formula, symmetry, case, method, remark, result
Mg2SnGeO6, Cm, 1 + 1 superlattice, SevenNet-l3i5 (machine-learned potential), -, Voigt–Reuss–Hill shear modulus 46.52 GPa; VRH Young's modulus 121.8 GPa; highest Γ-point phonon frequency of the simulation cell 760.2 cm^-1
orthorhombic ordered NbAs0.5P0.5, Pmm2, 1 + 1 superlattice, MACE-MPA-0 (machine-learned potential), -, "Voigt–Reuss–Hill shear modulus 97.79 GPa; VRH Young's modulus 250.7 GPa; νH 0.282; speed of sound (longitudinal, polycrystalline) 6.628 km/s; vt (polycrystal) 3.653 km/s; θD from elastic constants 475.8 K"
trigonal GeSSe, P3m1, -, PBE+D3(BJ), -, Voigt–Reuss–Hill shear modulus 21.71 GPa; VRH Young's modulus 54.99 GPa; elastic modulus C11 125.0 GPa; elastic modulus C12 42.93 GPa; elastic modulus C13 17.27 GPa; elastic modulus C33 32.73 GPa
trigonal ordered Cd0.75Hg0.25Se0.25S0.25Te0.5, P3m1, 1 + 1 superlattice, PET-MAD-S 1.6 (machine-learned potential), -, Voigt–Reuss–Hill shear modulus 11.05 GPa; VRH Young's modulus 30.58 GPa; elastic modulus C11 60.55 GPa; elastic modulus C12 36.79 GPa; elastic modulus C13 31.42 GPa; elastic modulus C33 73.94 GPa
monoclinic Hf4CN3, C2/m, -, PET-OMAD-S (machine-learned potential), -, "Voigt–Reuss–Hill shear modulus 165.1 GPa; VRH Young's modulus 408.0 GPa; highest Γ-point phonon frequency of the simulation cell 639.3 cm^-1; νH 0.235; speed of sound (longitudinal, polycrystalline) 5.887 km/s; vt (polycrystal) 3.464 km/s"
monoclinic Hf2Zr2CN3, C2/m, 2 + 2 superlattice, PET-OMAD-S (machine-learned potential), -, "Voigt–Reuss–Hill shear modulus 149.9 GPa; VRH Young's modulus 372.6 GPa; highest Γ-point phonon frequency of the simulation cell 620.6 cm^-1; νH 0.243; speed of sound (longitudinal, polycrystalline) 6.503 km/s; vt (polycrystal) 3.788 km/s"
hexagonal YFeCuNi3, P-6m2, -, MACE-MPA-0 (machine-learned potential), -, Voigt–Reuss–Hill shear modulus 64.80 GPa; VRH Young's modulus 169.0 GPa; elastic modulus C11 223.0 GPa; elastic modulus C12 100.2 GPa; elastic modulus C13 94.80 GPa; elastic modulus C33 272.2 GPa
tetragonal ordered Al0.5In0.5BSb2, P-4m2, 1 + 1 superlattice, MACE-MPA-0 (machine-learned potential), doubtful: it relaxed to a cell whose proportions differ from the given one's by over 8%, Voigt–Reuss–Hill shear modulus 18.37 GPa; VRH Young's modulus 50.19 GPa; elastic modulus C11 82.64 GPa; elastic modulus C12 37.94 GPa; elastic modulus C13 60.73 GPa; elastic modulus C33 96.37 GPa
orthorhombic ordered Hf0.5Zr0.5VSiGe, Pmm2, 1 + 1 superlattice, MACE-MPA-0 (machine-learned potential), doubtful: it relaxed to a cell whose proportions differ from the given one's by over 8%, "Voigt–Reuss–Hill shear modulus 44.87 GPa; VRH Young's modulus 118.8 GPa; νH 0.323; speed of sound (longitudinal, polycrystalline) 4.907 km/s; vt (polycrystal) 2.508 km/s; θD from elastic constants 327.4 K"
monoclinic Cd4Zn2Se3S3, Pm, 1 + 1 superlattice, Stillinger-Weber (force field), -, Voigt–Reuss–Hill shear modulus 36.02 GPa; VRH Young's modulus 91.24 GPa
HfSeS, P-3m1, 4 + 4 superlattice, PBE+D3(BJ), -, Voigt–Reuss–Hill shear modulus 28.07 GPa; VRH Young's modulus 67.93 GPa; elastic modulus C11 132.0 GPa; elastic modulus C12 24.66 GPa; elastic modulus C13 9.29 GPa; elastic modulus C33 47.53 GPa
rhombohedral ordered Zn0.5Hg0.5HfO3, R-3, 2 + 2 superlattice, MACE-MPA-0 (machine-learned potential), -, "Voigt–Reuss–Hill shear modulus 77.65 GPa; VRH Young's modulus 202.9 GPa; νH 0.306; speed of sound (longitudinal, polycrystalline) 5.434 km/s; vt (polycrystal) 2.871 km/s; θD from elastic constants 409.8 K"